First-principles data

Crystal, Space group, System, Functional, Remark, Result
AgY3O6, P-1, hole carriers, r2SCAN with spin–orbit coupling, "The undoped crystal's own electrons and holes change the coefficient by 10 μV/K or more up to 10¹⁸ per cm³ at 900 K, and the second set's often at heavier doping and lower temperature too. Those values hang on the gap, and on giving electrons and holes the same relaxation time. r2SCAN usually makes a gap too narrow. HSE06 gives these bands a gap of 2.47 eV", thermopower S with 1e+18 carriers/cm³ at 600 K 775 uV/K; thermopower S with 1e+19 carriers/cm³ at 600 K 577 uV/K; thermopower S with 1e+20 carriers/cm³ at 600 K 378 uV/K; thermopower S with 1e+21 carriers/cm³ at 600 K 182 uV/K
SnZn2Se4, I-4, -, r2SCAN and r2SCAN+rVV10, signs depend on the cell's orientation, EO coefficient r41 4.31 pm/V; EO coefficient r63 4.23 pm/V; EO coefficient r51 1.24 pm/V; EO coefficient r13 0.81 pm/V
NiMoP2, P63/mmc, -, r2SCAN, -, vibrational free energy at 50 K 50 meV atom⁻¹; vibrational free energy at 100 K 48 meV atom⁻¹; vibrational free energy at 200 K 38 meV atom⁻¹; vibrational free energy at 298 K 19 meV atom⁻¹; vibrational free energy at 600 K -79 meV atom⁻¹; vibrational free energy at 1000 K -267 meV atom⁻¹
Ru6Ca4O19, I23, -, r2SCAN, without LO-TO splitting, highest phonon wavenumber at q = 0 (without LO–TO splitting) 720 cm^-1
NdBi2O4I, P4/mmm, at 600 K, r2SCAN, -, phonon frequency below which 50% of the heat is carried for a grain size of 100 nm 69 cm^-1; phonon frequency below which 90% of the heat is carried for a grain size of 100 nm 305 cm^-1
GeSb2Te4, R3m, electrons, r2SCAN with spin–orbit coupling, "The undoped crystal's own electrons and holes change the coefficient by 10 μV/K or more up to 10¹⁹ per cm³ at 300 K, up to 10²⁰ at 600 K and up to 10²⁰ at 900 K, and the second set's often at heavier doping and lower temperature too. Those values, of which some even have their sign reversed, hang on the overlap, and on giving electrons and holes the same relaxation time. r2SCAN can close a real gap. HSE06 gives these bands no gap", thermopower S with 1e+18 carriers/cm³ at 300 K 41 uV/K; thermopower S with 1e+19 carriers/cm³ at 300 K -2 uV/K; thermopower S with 1e+20 carriers/cm³ at 300 K -48 uV/K; thermopower S with 1e+21 carriers/cm³ at 300 K -56 uV/K
MgSr2SbAs, Cmc21, -, r2SCAN+rVV10, -, convex hull distance ΔE_hull 5 meV atom⁻¹; E_coh 3.52 eV/atom; crystallographic density Dx 4.22 g/cm3; formation energy E_f calculated with spin–orbit coupling (SOC) -1.204 eV/atom
MnCuSbO6, P42nm, -, r2SCAN+U and HSE06, signs depend on the cell's orientation, piezoelectric modulus e15 0.07 C/m²; piezoelectric modulus e31 0.01 C/m²; piezoelectric modulus e33 -0.02 C/m²